First-principles data

[LAK on r2SCAN geometries] amorphous form of InGaZnO4, O atom (bonded to 1 In and 2 Ga; 3.87 Å from the defect) at interstitial H (charge -1; as a hydroxyl; nearest metals Ga at 2.5 Å, Zn at 2.7 Å, In at 3.0 Å, In at 3.2 Å and Zn at 3.6 Å) (remark: such values missed their lab check; a learned potential made the glass; metals trap two of the electrons, and in HSE06 such forms are almost never as stable as charge +1; includes a lasting rearrangement of the glass): ¹⁷O C_Q = 5.11 MHz